At the r2SCAN level, an O atom (bonded to 3 Ga; 3.42 Å from the defect) at an O vacancy holding two H (charge +2; as one H on metal and a hydroxyl; the missing O was bonded to 3 Ga; nearest metals Ga at 1.9 Å, Ga at 2.3 Å, Ga at 2.5 Å, Ga at 2.7 Å and Ga at 2.9 Å) in amorphous Ga2O3 (a-Ga2O3) (remark: not checked against measurements; a learned potential made the glass; without the cell's charged background, about 0.2 eV higher per unit of positive charge; with the core hole its sign may differ) shows an initial-state O 1s binding-energy shift (relative to its element's mean in the defect-free film) of 0.16 eV and an initial-state O 1s binding-energy shift (relative to the same atom without the defect) of -0.07 eV.
According to r2SCAN, an O atom (bonded to 1 Ga and 2 Zn; 3.00 Å from the defect) at an O vacancy holding one H (charge +1; as H on metal; the missing O was bonded to 1 Ga and 3 Zn; nearest metals Ga at 1.8 Å, Zn at 2.1 Å, Zn at 2.4 Å, Zn at 2.5 Å and In at 3.2 Å) in amorphous In-Ga-Zn oxide (In:Ga:Zn = 3:2:1) (remark: not checked against measurements; a learned potential made the glass; without the cell's charged background, about 0.2 eV higher per unit of positive charge; with the core hole its sign may differ) has an initial-state O 1s binding-energy shift (relative to its element's mean in the defect-free film) of 0.00 eV and an initial-state O 1s binding-energy shift (relative to the same atom without the defect) of 0.27 eV.
At the r2SCAN level, an O atom (bonded to 2 In, 1 Ga and 1 Zn; to 1 In, 1 Ga and 1 Zn without the defect; 3.96 Å from the defect) at interstitial H (charge +1; as a hydroxyl; nearest metals Ga at 2.3 Å, Ga at 2.6 Å, In at 2.7 Å, Zn at 3.2 Å and In at 3.2 Å) in non-crystalline In–Ga–Zn oxide with [In]:[Ga]:[Zn] = 4:1:1 (remark: not checked against measurements; a learned potential made the glass; without the cell's charged background, about 0.2 eV higher per unit of positive charge; with the core hole its sign may differ) shows an initial-state O 1s binding-energy shift (relative to its element's mean in the defect-free film) of -0.24 eV and an initial-state O 1s binding-energy shift (relative to the same atom without the defect) of 0.20 eV.
At the r2SCAN level, an O atom (bonded to 3 Ga; 2.95 Å from the defect) at interstitial H (charge -1; as a hydroxyl; nearest metals Ga at 2.3 Å, Ga at 2.5 Å, Ga at 2.5 Å, Ga at 2.6 Å and In at 3.0 Å) in amorphous indium-gallium oxide (1:2 In:Ga) (remark: not checked against measurements; a learned potential made the glass; metals trap two of the electrons, and in HSE06 such forms are almost never as stable as charge +1; includes a lasting rearrangement of the glass; without the cell's charged background, about 0.2 eV higher per unit of positive charge; with the core hole its sign may differ) shows an initial-state O 1s binding-energy shift (relative to its element's mean in the defect-free film) of -0.17 eV and an initial-state O 1s binding-energy shift (relative to the same atom without the defect) of -0.24 eV.
At the r2SCAN level, an O atom (bonded to 2 Ga and 1 Zn; 3.23 Å from the defect) at an O vacancy (charge +2; the missing O was bonded to 3 Ga; nearest metals Ga at 1.9 Å, Ga at 2.8 Å, Ga at 2.9 Å, Ga at 3.1 Å and Ga at 3.6 Å) in amorphous gallium-zinc oxide (5:1 Ga:Zn) (remark: not checked against measurements; a learned potential made the glass; includes a lasting rearrangement of the glass; without the cell's charged background, about 0.2 eV higher per unit of positive charge; with the core hole its sign may differ) shows an initial-state O 1s binding-energy shift (relative to its element's mean in the defect-free film) of 0.13 eV and an initial-state O 1s binding-energy shift (relative to the same atom without the defect) of -0.17 eV.
At the r2SCAN level, an O atom (bonded to 2 In and 2 Zn; 2.90 Å from the defect) at an O vacancy holding one H (charge +1; as H on metal; the missing O was bonded to 3 In and 1 Zn; nearest metals Zn at 1.9 Å, In at 2.1 Å, In at 2.2 Å, In at 2.8 Å and Zn at 3.0 Å) in non-crystalline In–Ga–Zn oxide with [In]:[Ga]:[Zn] = 5:1:3 (remark: not checked against measurements; a learned potential made the glass; without the cell's charged background, about 0.2 eV higher per unit of positive charge; with the core hole its sign may differ) shows an initial-state O 1s binding-energy shift (relative to its element's mean in the defect-free film) of -0.36 eV and an initial-state O 1s binding-energy shift (relative to the same atom without the defect) of 0.09 eV.
According to r2SCAN, an O atom (bonded to 4 In; 3.55 Å from the defect) at interstitial H (charge +1; as a hydroxyl; nearest metals In at 2.6 Å, In at 2.7 Å, In at 2.7 Å, In at 2.8 Å and In at 2.8 Å) in amorphous indium-zinc oxide (5:1 In:Zn) (remark: not checked against measurements; a learned potential made the glass; without the cell's charged background, about 0.2 eV higher per unit of positive charge; with the core hole its sign may differ) has an initial-state O 1s binding-energy shift (relative to its element's mean in the defect-free film) of -0.05 eV and an initial-state O 1s binding-energy shift (relative to the same atom without the defect) of 0.01 eV.
At the r2SCAN level, an O atom (bonded to 4 Zn; 3.30 Å from the defect) at interstitial H (charge +1; as a hydroxyl; nearest metals Zn at 2.3 Å, Zn at 2.4 Å, Zn at 2.6 Å, Zn at 2.7 Å and Zn at 2.8 Å) in amorphous indium-zinc oxide (1:5 In:Zn) (remark: not checked against measurements; a learned potential made the glass; includes a lasting rearrangement of the glass; without the cell's charged background, about 0.2 eV higher per unit of positive charge; with the core hole its sign may differ) shows an initial-state O 1s binding-energy shift (relative to its element's mean in the defect-free film) of -0.20 eV and an initial-state O 1s binding-energy shift (relative to the same atom without the defect) of 0.16 eV.
According to r2SCAN, an O atom (neighbours Zn at 1.90 Å (which has 4 O), Zn at 1.92 Å (5 O), Zn at 1.96 Å (4 O); 2.74 Å from the defect) at an O vacancy holding two H (charge 0; as two H on metals; the missing O was bonded to 1 Ga and 3 Zn; nearest metals Ga at 1.6 Å, Zn at 2.1 Å, Zn at 2.2 Å, Zn at 3.0 Å and Zn at 3.5 Å) in amorphous gallium-zinc oxide (1:5 Ga:Zn) (remark: not checked against measurements; a learned potential made the glass; includes a lasting rearrangement of the glass; with the core hole its sign may differ) has an initial-state O 1s binding-energy shift (relative to its element's mean in the defect-free film) of -0.82 eV and an initial-state O 1s binding-energy shift (relative to the same atom without the defect) of -0.66 eV.
According to r2SCAN, an O atom (bonded to 2 Ga and 1 Zn; 2.31 Å from the defect) at interstitial H (charge +1; as a hydroxyl; nearest metals Ga at 2.3 Å, Zn at 2.6 Å, Zn at 2.6 Å, Ga at 3.1 Å and Zn at 3.1 Å) in amorphous gallium-zinc oxide (2:1 Ga:Zn) (remark: not checked against measurements; a learned potential made the glass; without the cell's charged background, about 0.2 eV higher per unit of positive charge; with the core hole its sign may differ) has an initial-state O 1s binding-energy shift (relative to its element's mean in the defect-free film) of -0.03 eV and an initial-state O 1s binding-energy shift (relative to the same atom without the defect) of 0.01 eV.
At the r2SCAN level, an O atom (neighbours Ga at 1.88 Å (which has 4 O), In at 2.18 Å (5 O), In at 2.19 Å (6 O), In at 2.22 Å (5 O); 3.11 Å from the defect) at interstitial H (charge -1; as H on metal; nearest metals In at 1.9 Å, In at 2.3 Å, Ga at 3.0 Å, Ga at 3.1 Å and In at 3.2 Å) in amorphous indium-gallium oxide (2:1 In:Ga) (remark: not checked against measurements; a learned potential made the glass; usually not the lowest form at this charge; without the cell's charged background, about 0.2 eV higher per unit of positive charge; with the core hole its sign may differ) shows an initial-state O 1s binding-energy shift (relative to its element's mean in the defect-free film) of 0.47 eV and an initial-state O 1s binding-energy shift (relative to the same atom without the defect) of -0.43 eV.
According to r2SCAN, an O atom (bonded to 1 In, 1 Ga and 2 Zn; 3.18 Å from the defect) at an O vacancy (charge 0; the missing O was bonded to 2 Ga and 2 Zn; nearest metals Ga at 1.3 Å, Zn at 1.8 Å, Zn at 2.0 Å, Ga at 2.4 Å and Ga at 3.2 Å) in non-crystalline In–Ga–Zn oxide with [In]:[Ga]:[Zn] = 1:2:1 (remark: not checked against measurements; a learned potential made the glass; includes a lasting rearrangement of the glass; with the core hole its sign may differ) has an initial-state O 1s binding-energy shift (relative to its element's mean in the defect-free film) of -0.03 eV and an initial-state O 1s binding-energy shift (relative to the same atom without the defect) of -0.06 eV.
According to r2SCAN, an O atom (bonded to 1 Ga and 2 Zn; 3.51 Å from the defect) at an O vacancy (charge 0; the missing O was bonded to 4 Zn; nearest metals Zn at 1.6 Å, Zn at 1.8 Å, Zn at 1.8 Å, Zn at 2.9 Å and Zn at 3.1 Å) in non-crystalline In–Ga–Zn oxide with [In]:[Ga]:[Zn] = 1:3:6 (remark: not checked against measurements; a learned potential made the glass; with the core hole its sign may differ) has an initial-state O 1s binding-energy shift (relative to its element's mean in the defect-free film) of 0.08 eV and an initial-state O 1s binding-energy shift (relative to the same atom without the defect) of 0.03 eV.
According to r2SCAN, an O atom (bonded to 2 In and 1 Ga; to 3 In and 1 Ga without the defect; 3.39 Å from the defect) at interstitial H (charge +1; as a hydroxyl; nearest metals Ga at 2.4 Å, In at 2.6 Å, In at 2.7 Å, In at 2.8 Å and In at 3.1 Å) in amorphous indium-gallium oxide (3:1 In:Ga) (remark: not checked against measurements; a learned potential made the glass; without the cell's charged background, about 0.2 eV higher per unit of positive charge; with the core hole its sign may differ) has an initial-state O 1s binding-energy shift (relative to its element's mean in the defect-free film) of 0.64 eV and an initial-state O 1s binding-energy shift (relative to the same atom without the defect) of 0.25 eV.
According to r2SCAN, an O atom (bonded to 1 In and 3 Zn; 2.92 Å from the defect) at interstitial H (charge +1; as a hydroxyl; nearest metals Zn at 2.2 Å, Zn at 2.3 Å, Zn at 2.5 Å, Zn at 2.7 Å and Zn at 2.7 Å) in amorphous indium-zinc oxide (1:3 In:Zn) (remark: not checked against measurements; a learned potential made the glass; without the cell's charged background, about 0.2 eV higher per unit of positive charge; with the core hole its sign may differ) has an initial-state O 1s binding-energy shift (relative to its element's mean in the defect-free film) of 0.32 eV and an initial-state O 1s binding-energy shift (relative to the same atom without the defect) of 0.17 eV.
According to r2SCAN, an O atom (bonded to 2 In and 1 Ga; to 3 In and 1 Ga without the defect; 3.72 Å from the defect) at an O vacancy (charge +2; the missing O was bonded to 3 In and 1 Ga; nearest metals In at 2.0 Å, In at 2.1 Å, Ga at 2.3 Å, In at 2.5 Å and Ga at 3.3 Å) in amorphous indium-gallium oxide (1:1 In:Ga) (remark: not checked against measurements; a learned potential made the glass; without the cell's charged background, about 0.2 eV higher per unit of positive charge; with the core hole its sign may differ) has an initial-state O 1s binding-energy shift (relative to its element's mean in the defect-free film) of 0.07 eV and an initial-state O 1s binding-energy shift (relative to the same atom without the defect) of 0.33 eV.
According to r2SCAN, an O atom (bonded to 2 In and 1 Ga; to 3 In and 1 Ga without the defect; 2.47 Å from the defect) at an O vacancy holding two H (charge +2; as one H on metal and a hydroxyl; the missing O was bonded to 4 In; nearest metals In at 2.1 Å, In at 2.5 Å, In at 2.6 Å, In at 3.1 Å and In at 3.7 Å) in amorphous In-Ga-Zn oxide (In:Ga:Zn = 3:1:1) (remark: not checked against measurements; a learned potential made the glass; without the cell's charged background, about 0.2 eV higher per unit of positive charge; with the core hole its sign may differ) has an initial-state O 1s binding-energy shift (relative to its element's mean in the defect-free film) of -0.34 eV and an initial-state O 1s binding-energy shift (relative to the same atom without the defect) of -0.62 eV.
According to r2SCAN, an O atom (bonded to 3 Ga; 3.73 Å from the defect) at interstitial H (charge +1; as a hydroxyl; nearest metals Ga at 2.4 Å, Ga at 2.4 Å, Zn at 2.4 Å, Ga at 2.8 Å and Zn at 3.1 Å) in non-crystalline In–Ga–Zn oxide with [In]:[Ga]:[Zn] = 1:4:1 (remark: not checked against measurements; a learned potential made the glass; without the cell's charged background, about 0.2 eV higher per unit of positive charge; with the core hole its sign may differ) has an initial-state O 1s binding-energy shift (relative to its element's mean in the defect-free film) of 0.24 eV and an initial-state O 1s binding-energy shift (relative to the same atom without the defect) of 0.17 eV.
At the r2SCAN level, an O atom (bonded to 4 In; 2.56 Å from the defect) at an O vacancy with one H 2.8 Å away (charge -1; as H on metal; the missing O was bonded to 4 In; the metals nearest to the vacant site are In at 1.8 Å, In at 2.1 Å, In at 2.1 Å, In at 2.6 Å and In at 3.7 Å) in amorphous In2O3 (a-In2O3) (remark: not checked against measurements; a learned potential made the glass; it may ionize in a larger cell; metals trap two of the electrons, and in HSE06 such forms are almost never as stable as charge +1; without the cell's charged background, about 0.2 eV higher per unit of positive charge; with the core hole its sign may differ) shows an initial-state O 1s binding-energy shift (relative to its element's mean in the defect-free film) of -0.12 eV and an initial-state O 1s binding-energy shift (relative to the same atom without the defect) of -0.20 eV.
According to r2SCAN, an O atom (bonded to 2 Ga and 1 Zn; 3.81 Å from the defect) at interstitial H (charge -1; as a hydroxyl; nearest metals Zn at 2.5 Å, Ga at 2.5 Å, Zn at 2.6 Å, Ga at 2.7 Å and Zn at 2.8 Å) in amorphous gallium-zinc oxide (1:2 Ga:Zn) (remark: not checked against measurements; a learned potential made the glass; it may ionize in a larger cell; metals trap two of the electrons, and in HSE06 such forms are almost never as stable as charge +1; without the cell's charged background, about 0.2 eV higher per unit of positive charge; with the core hole its sign may differ) has an initial-state O 1s binding-energy shift (relative to its element's mean in the defect-free film) of 0.12 eV and an initial-state O 1s binding-energy shift (relative to the same atom without the defect) of -0.18 eV.
At the r2SCAN level, an O atom (bonded to 4 Zn; 3.29 Å from the defect) at interstitial H (charge -1; as a hydroxyl; nearest metals Zn at 2.3 Å, In at 2.5 Å, Zn at 2.6 Å, In at 2.8 Å and In at 2.8 Å) in non-crystalline In–Ga–Zn oxide with [In]:[Ga]:[Zn] = 2:1:3 (remark: not checked against measurements; a learned potential made the glass; it may ionize in a larger cell; metals trap two of the electrons, and in HSE06 such forms are almost never as stable as charge +1; without the cell's charged background, about 0.2 eV higher per unit of positive charge; with the core hole its sign may differ) shows an initial-state O 1s binding-energy shift (relative to its element's mean in the defect-free film) of 0.05 eV and an initial-state O 1s binding-energy shift (relative to the same atom without the defect) of 0.26 eV.
At the r2SCAN level, an O atom (bonded to 2 Ga and 2 Zn; to 1 In, 2 Ga and 1 Zn without the defect; 3.34 Å from the defect) at an O vacancy with one H 2.7 Å away (charge -1; as H on metal; the missing O was bonded to 1 In, 1 Ga and 1 Zn; the metals nearest to the vacant site are Zn at 1.8 Å, In at 1.8 Å, In at 2.8 Å, In at 2.9 Å and Ga at 3.1 Å) in non-crystalline In–Ga–Zn oxide with [In]:[Ga]:[Zn] = 4:2:3 (remark: not checked against measurements; a learned potential made the glass; metals trap two of the electrons, and in HSE06 such forms are almost never as stable as charge +1; without the cell's charged background, about 0.2 eV higher per unit of positive charge; with the core hole its sign may differ) shows an initial-state O 1s binding-energy shift (relative to its element's mean in the defect-free film) of -0.47 eV and an initial-state O 1s binding-energy shift (relative to the same atom without the defect) of -0.55 eV.
At the r2SCAN level, an O atom (bonded to 2 In, 1 Ga and 1 Zn; 3.22 Å from the defect) at an O vacancy with one H 2.2 Å away (charge -1; as H on metal; the missing O was bonded to 3 In and 1 Ga; the metals nearest to the vacant site are Ga at 1.6 Å, In at 2.2 Å, In at 2.5 Å, In at 2.5 Å and Ga at 3.4 Å) in non-crystalline In–Ga–Zn oxide with [In]:[Ga]:[Zn] = 2:1:2 (remark: not checked against measurements; a learned potential made the glass; it may ionize in a larger cell; metals trap two of the electrons, and in HSE06 such forms are almost never as stable as charge +1; without the cell's charged background, about 0.2 eV higher per unit of positive charge; with the core hole its sign may differ) shows an initial-state O 1s binding-energy shift (relative to its element's mean in the defect-free film) of 0.25 eV and an initial-state O 1s binding-energy shift (relative to the same atom without the defect) of -0.16 eV.
According to r2SCAN, an O atom (bonded to 1 In and 2 Ga; 3.46 Å from the defect) at an O vacancy with one H 2.5 Å away (charge -1; as H on metal; the missing O was bonded to 4 In; the metals nearest to the vacant site are In at 1.9 Å, In at 2.0 Å, In at 2.5 Å, In at 2.7 Å and Ga at 3.6 Å) in low-density a-InGaZnO4 model with ρ = 5.53 g·cm⁻³ (remark: not checked against measurements; a learned potential made the glass; metals trap two of the electrons, and in HSE06 such forms are almost never as stable as charge +1; includes a lasting rearrangement of the glass; without the cell's charged background, about 0.2 eV higher per unit of positive charge; with the core hole its sign may differ) has an initial-state O 1s binding-energy shift (relative to its element's mean in the defect-free film) of 0.46 eV and an initial-state O 1s binding-energy shift (relative to the same atom without the defect) of -0.17 eV.